{"formula": "amorphous Ge₃₁Sb₁₆Se₅₃ (at.%)", "xc": "r2SCAN with HSE06's shift", "remark": "a learned potential made the glass", "optical constant n at 1550 nm": 3.411}